[r2SCAN+rVV10] palladium titanium sulfide (PdTi₂S₆) (#2): elastic constant C44 = 19.5 GPa, elastic constant C55 = 28.0 GPa, elastic constant C66 = 12.4 GPa, elastic constant C14 = -0.8 GPa, elastic constant C15 = 2.2 GPa, elastic constant C16 = -0.5 GPa
[DFT-r2SCAN] LiTa6O15 (Pmc21): elastic constant C44 = 79.6 GPa, elastic constant C55 = 42.9 GPa, elastic constant C66 = 48.3 GPa
[r2SCAN+rVV10] La2Se2S (Cmc21): elastic constant C11 = 108 GPa, elastic constant C12 = 41.3 GPa, elastic constant C13 = 53.0 GPa, elastic constant C22 = 97.8 GPa, elastic constant C23 = 42.0 GPa, elastic constant C33 = 76.3 GPa
[DFT-r2SCAN] La2Pd2Pb (P4/mbm): elastic constant C11 = 110 GPa, elastic constant C12 = 56.0 GPa, elastic constant C13 = 61.2 GPa, elastic constant C33 = 108 GPa, elastic constant C44 = 31.3 GPa, elastic constant C66 = 31.9 GPa
[DFT-r2SCAN] intermetallic Zr₂Pd₃ (#63): elastic constant C11 = 240 GPa, elastic constant C12 = 111 GPa, elastic constant C13 = 100 GPa, elastic constant C22 = 238 GPa, elastic constant C23 = 118 GPa, elastic constant C33 = 228 GPa
[DFT-r2SCAN] titanium tantalum antimonide (Ti₅TaSb₂) (#115): elastic constant C11 = 251 GPa, elastic constant C12 = 63.5 GPa, elastic constant C13 = 70.5 GPa, elastic constant C33 = 266 GPa, elastic constant C44 = 45.9 GPa, elastic constant C66 = 47.3 GPa
[r2SCAN+rVV10] Bi4 Se7 Si1 (#164): elastic constant C11 = 89.2 GPa, elastic constant C12 = 23.4 GPa, elastic constant C13 = 20.3 GPa, elastic constant C33 = 40.5 GPa, elastic constant C44 = 20.5 GPa, elastic constant C14 = 9.7 GPa
[r2SCAN+rVV10] CaLaY2Se4 (P2/m): elastic constant C44 = 64.1 GPa, elastic constant C55 = 64.1 GPa, elastic constant C66 = 44.6 GPa, elastic constant C15 = -26.8 GPa, elastic constant C25 = 27.6 GPa, elastic constant C35 = -0.3 GPa
[DFT-r2SCAN] SrAlON (Pca21): elastic constant C44 = 51.7 GPa, elastic constant C55 = 62.2 GPa, elastic constant C66 = 38.3 GPa
[DFT-r2SCAN] Mg3Ti2VN6 (P-1): elastic constant C11 = 418 GPa, elastic constant C12 = 49.3 GPa, elastic constant C13 = 91.1 GPa, elastic constant C22 = 405 GPa, elastic constant C23 = 118 GPa, elastic constant C33 = 352 GPa
[r2SCAN+rVV10] SrBiSe3 (C2/m): elastic constant C44 = 8.0 GPa, elastic constant C55 = 10.5 GPa, elastic constant C66 = 8.8 GPa, elastic constant C15 = -5.1 GPa, elastic constant C25 = 0.4 GPa, elastic constant C35 = 4.6 GPa
[DFT-r2SCAN] M-TbTaO₄: elastic constant C46 = -5.6 GPa
[DFT-r2SCAN] intermetallic Ba₂NiRhIn₆ (#166): elastic constant C11 = 98.5 GPa, elastic constant C12 = 40.3 GPa, elastic constant C13 = 43.4 GPa, elastic constant C33 = 87.1 GPa, elastic constant C44 = 43.2 GPa, elastic constant C14 = -15.8 GPa
[DFT-r2SCAN] Y3Mg2Ru (Cmmm): elastic constant C44 = 43.3 GPa, elastic constant C55 = 39.6 GPa, elastic constant C66 = 30.3 GPa
[DFT-r2SCAN] La7NiPt4 (Cm): elastic constant C44 = 5.4 GPa, elastic constant C55 = 13.2 GPa, elastic constant C66 = 22.5 GPa, elastic constant C15 = -1.8 GPa, elastic constant C25 = 2.9 GPa, elastic constant C35 = 3.2 GPa
[r2SCAN+rVV10] lithium copper gallium telluride (LiCuGa₂Te₄) (#82): elastic constant C16 = 0.8 GPa
[DFT-r2SCAN] Al2 Ge1 H2 O6 (#15): elastic constant C44 = 85.8 GPa, elastic constant C55 = 59.5 GPa, elastic constant C66 = 100 GPa, elastic constant C15 = 10.4 GPa, elastic constant C25 = -28.6 GPa, elastic constant C35 = -7.4 GPa
[DFT-r2SCAN] strontium magnesium manganese selenide (SrMg₂MnSe₄) (#63) (remark: elastically unstable): elastic constant C11 = 105 GPa, elastic constant C12 = 34.4 GPa, elastic constant C13 = 35.2 GPa, elastic constant C22 = 96.6 GPa, elastic constant C23 = 28.0 GPa, elastic constant C33 = 69.9 GPa
[DFT-r2SCAN] intermetallic Zr₃Rh₂PtAl₃ (#189): elastic constant C11 = 239 GPa, elastic constant C12 = 104 GPa, elastic constant C13 = 146 GPa, elastic constant C33 = 184 GPa, elastic constant C44 = 81.2 GPa
[r2SCAN+rVV10] BaAgAuSnSe4 (C2): elastic constant C46 = -3.2 GPa
[DFT-r2SCAN] Pd1 Sb1 Si1 (#14): elastic constant C11 = 136 GPa, elastic constant C12 = 50.0 GPa, elastic constant C13 = 99.0 GPa, elastic constant C22 = 250 GPa, elastic constant C23 = 74.7 GPa, elastic constant C33 = 192 GPa
[DFT-r2SCAN] calcium rhodium boride (CaRhB₄) (#65): elastic constant C44 = 162 GPa, elastic constant C55 = 152 GPa, elastic constant C66 = 185 GPa
[DFT-r2SCAN] intermetallic NbPd₄Cu (#12): elastic constant C46 = 0.7 GPa
[DFT-r2SCAN] scandium vanadium nitride (Sc₅VN₆) (#12): elastic constant C11 = 417 GPa, elastic constant C12 = 116 GPa, elastic constant C13 = 90.4 GPa, elastic constant C22 = 440 GPa, elastic constant C23 = 97.2 GPa, elastic constant C33 = 452 GPa
[DFT-r2SCAN] Sc2ZrGaC (P4/mmm): elastic constant C11 = 262 GPa, elastic constant C12 = 40.1 GPa, elastic constant C13 = 42.9 GPa, elastic constant C33 = 306 GPa, elastic constant C44 = 84.1 GPa, elastic constant C66 = 85.2 GPa
[r2SCAN+rVV10] C₆H₁₈Cl₂N₂O₂ (#2): elastic constant C11 = 30.1 GPa, elastic constant C12 = 16.6 GPa, elastic constant C13 = 12.7 GPa, elastic constant C22 = 24.3 GPa, elastic constant C23 = 12.1 GPa, elastic constant C33 = 30.4 GPa
[r2SCAN+rVV10] potassium thallium gadolinium iodide (K₂TlGdI₆) (#5): elastic constant C11 = 16.9 GPa, elastic constant C12 = 6.6 GPa, elastic constant C13 = 5.5 GPa, elastic constant C22 = 21.2 GPa, elastic constant C23 = 7.5 GPa, elastic constant C33 = 10.7 GPa
[DFT-r2SCAN] intermetallic YMg₃Pd (#11): elastic constant C46 = 6.3 GPa
[DFT-r2SCAN] manganese telluride (Mn₂Te₃) (#11): elastic constant C11 = 57.0 GPa, elastic constant C12 = 21.7 GPa, elastic constant C13 = 26.1 GPa, elastic constant C22 = 67.5 GPa, elastic constant C23 = 27.9 GPa, elastic constant C33 = 55.1 GPa
[DFT-r2SCAN] intermetallic Mg₂Ni₃Al (#166): elastic constant C11 = 228 GPa, elastic constant C12 = 68.1 GPa, elastic constant C13 = 67.6 GPa, elastic constant C33 = 241 GPa, elastic constant C44 = 64.0 GPa, elastic constant C14 = 13.3 GPa
[DFT-r2SCAN] Be5 Se2 Te3 (#119): elastic constant C11 = 136 GPa, elastic constant C12 = 20.1 GPa, elastic constant C13 = 43.3 GPa, elastic constant C33 = 110 GPa, elastic constant C44 = 57.5 GPa, elastic constant C66 = 35.4 GPa
[DFT-r2SCAN] Rh2TiS4 (C2/m): elastic constant C46 = -1.3 GPa